At the r²SCAN + SOC level, Sr₂GaNbO₆ (Fm3̄m) shows a conduction-band spin-splitting coefficient α of 0.00 eV Å.
According to r2SCAN meta-GGA, ScMgZn (P6₃/mmc) has a N_3d(E_F) of Sc in states/(eV·Sc atom) of 1.19 and a N_3d(E_F) of Zn in states/(eV·Zn atom) of 0.012.
At the r2SCAN meta-GGA level, Ba₁₂InGa₅ (C2/m) shows an atomic volume of 44.2 Å^3/atom.
According to r2SCAN meta-GGA, Zr₂PtGa₂ (C2/m) has a mean atoms-in-molecules (AIM) charge on Zr of 1.53 e, a mean atoms-in-molecules (AIM) charge on Pt of -1.78 e and a mean atoms-in-molecules (AIM) charge on Ga of -0.63 e.
According to r2SCAN meta-GGA, MgPdAl₃ (Pnma) has an atomic volume of 17.6 Å^3/atom.
According to r2SCAN meta-GGA, Ba₃Au₂Al₃ (Cmcm) has a CIELAB lightness L* of 71, a color coordinate a* of 3, a CIE b* of -5 and a CIELAB chroma C* of 6.
According to r2SCAN meta-GGA, Cs₃LiIrO₄ (C2/c) has a minimum Ir–O interatomic distance of 1.91 Å, a minimum Li–O interatomic distance of 1.97 Å and a minimum Cs–O interatomic distance of 2.98 Å.
At the r²SCAN+rVV10 level, Ba₂GaBiAs (P2₁/m) shows a wavelength of the dip in reflectivity of 570 nm and a reflectivity at the dip of 30 %.
At the r2SCAN meta-GGA level, Ba₂PdIrO₆ (C2/m) shows an E_form of -1.70 eV per atom.
At the r2SCAN meta-GGA level, Zr3MoRh2 (P4/mmm) shows a wavelength of the dip in reflectivity of 390 nm and a reflectivity at the dip of 46 %.
According to r2SCAN meta-GGA, NbV₄Fe₅ (P4/mmm) has an avg. Im ε_inter for λ from 800 to 2500 nm of 38.
According to r2SCAN meta-GGA, Hf₃Zr₃CoAl₂ (P6̄2m) has a site-projected magnetic moment of Zr of 0.03 Bohr magnetons and a site-projected magnetic moment of Co of 0.07 Bohr magnetons.
At the r²SCAN+U+rVV10 level, KMnVCl6 (P312) shows an effective density of states in the valence band at 300 K of 1.8e+20 per cm³, a valence-band separation E_v1 − E_v2 within the VBM spin channel of 0.16 eV and an energy separation between the spin-up and spin-down valence-band maxima of 1.25 eV.
According to HSE06 hybrid DFT, PdV₂O₆ (C2/c) has a calculated smallest direct gap of 2.01 eV and a calculated E_g^SOC of 1.99 eV.
According to r²SCAN+rVV10, Tl₂Cu₂Hf₃Se₈ (C2/m) has a ΔE(VB1–VB2) of 0.16 eV.
At the r2SCAN meta-GGA level, Sr₂Cu₃Ga₂ (C2/m) shows a minimum Cu–Ga interatomic distance of 2.45 Å and a minimum Sr–Cu interatomic distance of 3.18 Å.